Formula; Space group; Case; Method; Remark; Result
Ca2RhLiN; P4/mmm; -; PET-OMat-S (machine-learned potential); -; "G_VRH 36.23 GPa; Young's modulus (Voigt–Reuss–Hill average) 90.81 GPa; elastic modulus C11 102.4 GPa; elastic modulus C12 9.82 GPa; elastic modulus C13 36.06 GPa; elastic modulus C33 245.9 GPa"
tetragonal Ag₃Mg₂Ca; P4/mmm, tetragonal; -; MACE-MPA-0 (machine-learned potential); without LO-TO splitting; highest phonon wavenumber at q = 0 (without LO–TO splitting) 200 cm^-1
orthorhombic MgBa₂S₃; Immm, orthorhombic; -; HSE; -; me* 0.43 m_0
greenockite (cadmium sulfide); -; uniaxially strained by -1.5% along [11̄00]; Stillinger-Weber (force field); -; "strain-induced change in total energy 1.853 meV/atom; uniaxial stress σ (positive in tension) -1.595 GPa"
orthorhombic Hg₂Cd₃S₄Te; Imm2, orthorhombic; -; r²SCAN; -; average volume per atom 27 A^3/atom
orthorhombic HgBaSe₂; Amm2, orthorhombic; uniaxially strained by +1% along [100]; GGA-PBEsol; doubtful; low-frequency dielectric constant 15
tetragonal Ga₆PtNiCo₄; I4/mmm, tetragonal; at 10 GPa; HISS; -; average volume per atom 11 A^3/atom
tetragonal PtCaGeSi₂; I4mm, tetragonal; fixed CaNiGeSi₂ cell; HSE; -; calculated bandgap 0.0 eV
cubic GaZnIr₂; Fm3̄m, cubic; -; GGA-PBEsol; -; average volume per atom 13 A^3/atom
tetragonal NiRh₂TiB; P4/mmm, tetragonal; -; MACE-MPA-0 (machine-learned potential); -; lowest ω_opt(Γ) (< 0 if imaginary) 55.71 cm^-1
monoclinic BaGeP₂Se₈; C2/m, monoclinic; -; GGA-PBEsol; -; DOS near EF (about ±0.4 eV) 0.316 states/eV per atom
LaCO3F; P-62m; +1.2% shear strain between [0001] and [11-20]; HISS+SOC; -; calculated bandgap 7.8 eV
rhombohedral MoGd₃O₆; R3̄, rhombohedral; -; r²SCAN; -; max. atomic spin moment ms 6.774 μ_B
tetragonal ZnMn₂Au; I4̄m2, tetragonal; -; MACE-MPA-0 (machine-learned potential); "not the ground state; without LO-TO splitting"; highest phonon wavenumber at q = 0 (without LO–TO splitting) 185 cm^-1
monoclinic Sn₂AgYS₄; P2/m, monoclinic; uniaxially strained by +1% along [001]; DFT-LDA; -; average volume per atom 22 A^3/atom
AgGeSb; F-43m; -; optB88-vdW; -; average volume per atom 25 A^3/atom